- R-3m PtTe(0001) on P-4m2 AlInAs2(112) [zincblende (110)]: r2SCAN+rVV10 with HSE06 band edges (remark: this method failed a lab check: a barrier's change between two metals on one substrate) Schottky barrier height for electrons 0.68 eV, Schottky barrier height for holes 0.72 eV
- BaWO<sub>4</sub>(101)/Mo(110) interface: r2SCAN+rVV10 separation between the metal and substrate slabs 2.32 Å
- CdZnTe<sub>2</sub>(001) contacted by Mo<sub>2</sub>S<sub>3</sub>: DFT-r2SCAN interface energy 0.32 J/m2
- bcc Ta(110)/cubic CdSe(110): r2SCAN+rVV10 with HSE06 band edges (remark: this method failed a lab check: a barrier's change between two metals on one substrate) Schottky barrier height for electrons -0.15 eV, Schottky barrier height for holes 1.54 eV
- Tl<sub>3</sub>Ti/amorphous HfSiO<sub>4</sub> interface: r2SCAN with HSE06 band edges (remark: a learned potential made the glass; doubtful) Schottky barrier height for holes 4.805 eV
- SiGe(110) contacted by HfN: DFT-r2SCAN interface energy 1.37 J/m2
- 4H-SiC(000-1) contacted by Ta<sub>2</sub>B: r2SCAN with HSE06 band edges (remark: this method failed its lab check) Schottky barrier height for electrons 1.37 eV, Schottky barrier height for holes 1.77 eV
- Re2P on GaN(10-10): r2SCAN with HSE06 band edges (remark: this method failed its lab check) Schottky barrier height for electrons 0.53 eV, Schottky barrier height for holes 2.62 eV
- Be/amorphous HfO<sub>2</sub> interface: DFT-r2SCAN (remark: a learned potential made the glass; this method failed a lab check: effective work function on HfO₂) effective metal work function 3.505 eV
- SnO<sub>2</sub>(110)/Ir(111) interface: r2SCAN+rVV10 separation between the metal and substrate slabs 1.86 Å
- ZnSe/Zn<sub>x</sub>Mg<sub>1−x</sub>S (x = 0.4375) heterojunction, (001) orientation, at the in-plane lattice constant of GaAs: HSE06 + SOC conduction band offset E<sub>c</sub>(Zn<sub>0.4375</sub>Mg<sub>0.5625</sub>S) − E<sub>c</sub>(ZnSe) 0.386 eV, valence band offset E<sub>v</sub>(ZnSe) − E<sub>v</sub>(Zn<sub>0.4375</sub>Mg<sub>0.5625</sub>S) 1.075 eV, calculated bandgap of ZnSe 2.318 eV, calculated bandgap of Zn<sub>0.4375</sub>Mg<sub>0.5625</sub>S 3.779 eV
- GaAs on Ge(110) with B incorporated on Ge sites at the interface, sheet concentration of 1.46×10¹⁴ atoms/cm²: DFT-r2SCAN interfacial segregation energy (Ge bulk reference) 0.04 eV
- tetragonal HfO<sub>2</sub>(101)/cubic InSb(110) heterostructure: r2SCAN+rVV10 with HSE06 band edges valence band offset E<sub>v</sub>(HfO<sub>2</sub>) − E<sub>v</sub>(InSb) -4.20 eV, conduction band offset E<sub>c</sub>(HfO<sub>2</sub>) − E<sub>c</sub>(InSb) 2.02 eV
- AlCu/amorphous SiO<sub>2</sub> interface: DFT-r2SCAN (remark: a learned potential made the glass) effective metal work function 4.118 eV, Φ<sub>m</sub> of the separated electrode 4.355 eV, work per unit area to separate the interface without relaxation 0.535 J/m2
- fcc Ag(111) on top of orthorhombic BiVO<sub>4</sub>(001): r2SCAN+rVV10 (remark: this method failed a lab check: work of separation) W<sub>sep</sub> 0.69 J/m2
- ZnTe(001) contacted by CaBi<sub>2</sub>: r2SCAN with HSE06 band edges (remark: this method failed its lab check) Schottky barrier height for electrons 0.29 eV, Schottky barrier height for holes 1.67 eV